Formula & Space group & System & Functional & Remark & Result \\
\hline
diamond-cubic Ge & Fd-3m & interstitial Pd & DFT-r2SCAN & - & Q_Bader(Pd), q = 0 -0.34 e \\
wurtzite AlN & P63mc & Pd on Al's site & DFT-r2SCAN & - & Q_Bader(Pd), q = +2 0.99 e; Q_Bader(Pd), q = +1 0.87 e; Q_Bader(Pd), q = 0 0.75 e; Q_Bader(Pd), q = -1 0.54 e; Q_Bader(Pd), q = -2 0.17 e; Q_Bader(Pd), q = -3 -0.29 e \\
α-trisilicon tetranitride & P31c, trigonal & interstitial Pd & DFT-r2SCAN & - & Q_Bader(Pd), q = +1 0.45 e; Q_Bader(Pd), q = 0 0.01 e; Q_Bader(Pd), q = -2 -0.77 e; Q_Bader(Pd), q = -4 -0.79 e \\
ferroelectric orthorhombic zirconium(IV) oxide & - & Pd substitutional on Zr & DFT-r2SCAN & this charge state isn't settled & Q_Bader(Pd), q = +2 1.47 e; Q_Bader(Pd), q = -2 0.94 e \\